{"compound": "PbCl₄", "space_group": "C2/c", "system": "at 4.5 GPa", "method": "HSE06+D3(BJ)", "remark": "without LO-TO splitting", "highest Γ-point phonon frequency [1/cm]": 371}
{"compound": "Ti2SSe3", "space_group": "P-1", "method": "rVV10", "remark": "without LO-TO splitting", "highest Γ-point phonon frequency [1/cm]": 331}